Simulation summary

Ti₃IrSi₄ in No. 6, ε_biax = -1% in the (001) plane by r²SCAN → N(E) within ~0.2 eV of EF 0.507 states/eV per atom, E_strained − E_unstrained 2.478 meV per atom, average in-plane stress (tensile positive) -2.561 GPa
ScIn₂GaO₆ in No. 146, ε_biax = -0.75% in the (0001) plane by GGA-PBEsol (remark: doubtful) → harmonic mean of the directional hole effective masses 1.637 m_0
PdAl in R-3m by SCAN → N(E) within ~0.2 eV of EF 0.257 states/eV per atom, average Fermi velocity 10.16 10⁵ m/s
TiW₂NbC₄ in No. 25, at 5 GPa by r²SCAN → a 2.955 Å, b-axis length 5.610 Å, unit-cell parameter c 5.148 Å, density 10.83 g/cm^3, mean NN distance 2.179 Å
NiSe2 in Pa-3 by r²SCAN → N(E) within ~0.4 eV of EF 0.569 states/eV per atom
Ru₃Co₅ in No. 25 by MACE-MPA-0 (machine-learned potential) → Hill-averaged shear modulus GH 126.1 GPa, Hill Young's modulus EH 319.6 GPa, isotropic Poisson ratio (VRH) 0.267, speed of sound (longitudinal, polycrystalline) 6.241 km s⁻¹, shear sound speed (polycrystalline) 3.517 km s⁻¹, Debye temperature from elastic wave velocities 506.4 K
Co₂ZrV₂ in No. 139 by r²SCAN → computed VBM–CBM gap 0.00 eV
diplatinum silicide (Pt₂Si) in No. 58 by AM05 → N(E) within ~0.4 eV of EF 0.402 states/eV per atom
cubic calcium ruthenium trioxide by LDA → N(E) within ~0.2 eV of EF 0.847 states/eV per atom, spin polarization near EF 12.80 %, largest single-site spin moment (m_max) 0.504 Bohr magnetons
Zn₂SSe in No. 156, ε_biax = +1% in the (112̄0) plane by HSE06@PBE → computed VBM–CBM gap 2.36 eV
ZnCdGaIn₃O₈ in No. 160 by MACE-MPA-0 (machine-learned potential) → cell volume per atom 13.2 Å3/atom
Ti3SSe5 in P3m1 by LDA → N(E) within ~0.2 eV of EF 0.320 states/eV per atom